Calculated properties

V$_4$Pt$_5$Zn [P4/mmm]
functional: r2SCAN meta-GGA
average atomic basin volume of vanadium from Bader analysis: 9.8 Å3
average atomic basin volume of platinum from Bader analysis: 18.5 Å3
average atomic basin volume of zinc from Bader analysis: 10.6 Å3

Pt$_2$NiSn [P4/mmm]
functional: r2SCAN meta-GGA
remark: metallic, and in good metals electrons carry most of the heat
K/G: 2.61
compressional wave velocity: 4.48 km s⁻¹
v$_t$: 2.26 km s⁻¹
average elastic wave velocity v$_m$: 2.53 km s⁻¹
Θ$_D$: 304 K
minimum lattice thermal conductivity: 0.82 W/(m K)

SrPtV$_2$O$_8$ [P$\bar{3}$m1]
functional: r2SCAN meta-GGA
n-type DOS effective mass: 14 m_e
N$_C$ (300 K): 1.3e+21 per cm³
ΔE to next CB: 0.00 eV
valence-band hole effective mass: 2.0 m_e
hole density-of-states effective mass: 4.2 m_e
valence-band effective DOS at 300 K: 2.1e+20 per cm³

Sn$_3$Te$_2$Se [Immm]
functional: r2SCAN+rVV10
orbital-resolved DOS at E$_F$ for Sn 5s (eV⁻¹ per Sn atom): 0.001
orbital-resolved DOS at E$_F$ for Sn 5p (eV⁻¹ per Sn atom): 0.011
orbital-resolved DOS at E$_F$ for Te 5s (eV⁻¹ per Te atom): 0.002
orbital-resolved DOS at E$_F$ for Te 5p (eV⁻¹ per Te atom): 0.003
orbital-resolved DOS at E$_F$ for Se 4p (eV⁻¹ per Se atom): 0.002

ZrPd$_5$Ga$_2$ [I4/mmm]
functional: r2SCAN meta-GGA
modulus of rigidity (G): 56.0 GPa
Young's modulus (Y): 152 GPa
Poisson coefficient: 0.36
crystal density: 10.4 g/cm³
bulk modulus −V(∂P/∂V): 175 GPa
universal anisotropy factor A$_U$: 2.0

KNiVO$_4$·H$_2$O [Pmn2$_1$]
functional: r2SCAN+U
d$_{NN}$(O–H): 0.98 Å
d$_{NN}$(V–O): 1.67 Å
d$_{NN}$(Ni–O): 2.01 Å
d$_{NN}$(K–O): 2.67 Å

tetragonal MnCo2AuN [P4/mmm]
functional: r2SCAN meta-GGA
per-atom electron population of the occupied Mn(3d) states: 5.5
DOS-weighted average of E − E$_F$ over occupied Mn 3d states: -3.10 eV
per-atom electron population of the occupied Co(3d) states: 7.7
DOS-weighted average of E − E$_F$ over occupied Co 3d states: -2.44 eV
per-atom electron population of the occupied Au(5d) states: 9.7
DOS-weighted average of E − E$_F$ over occupied Au 5d states: -5.21 eV

LaRh2B2 [Fddd]
functional: r2SCAN meta-GGA
R(450 nm): 47 %
R(550 nm): 45 %
R(633 nm): 40 %
R(650 nm): 40 %